DFT results

When orthorhombic Mg2ZnSeS2 (space group Cmc21) is calculated with r2SCAN, the mean on site force constant (Mg) is 108 N/m, the mean on site force constant (Zn) is 102 N/m, the mean on site force constant (Se) is 128 N/m and the mean on site force constant (S) is 130 N/m. When B2 ErCd is calculated with r2SCAN, the mean on site force constant (Er) is 77 N/m and the mean on site force constant (Cd) is 53 N/m. We ran r2SCAN on HfFeRuGe (space group F-43m) and found that its mean on site force constant (Hf) is 272 N/m, its mean on site force constant (Fe) is 166 N/m, its mean on site force constant (Ru) is 251 N/m and its mean on site force constant (Ge) is 146 N/m. When cubic La3Te4 (space group I-43d) is calculated with r²SCAN+rVV10, the mean on site force constant (La) is 68 N/m and the mean on site force constant (Te) is 78 N/m.